DFT results

PBEsol predicts that Sr3Zr2RuO9 (space group P-3m1, no. 164) has an elastic constant C13 of 127.7 GPa, an elastic constant C33 of 262.8 GPa, an elastic constant C44 of 111.0 GPa, a maximum zone-centre phonon frequency ω_max of the modelled cell of 835.7 cm^-1, a largest atomic spin magnetic moment of 1.054 Bohr magnetons and a ν_H of 0.284.

PET-OMat-S+D3(BJ) (machine-learned potential) predicts that InBiSb6Te12 (space group Pm, no. 6) (remark: doubtful) has an E_mix (ref. BiSb3Te6 and InSb3Te6, both R3m) of 2.597 meV/atom.